LiNi2B2 (space group P4/mbm) by DFT (PBEsol) => net magnetic moment 0.00 μB/atom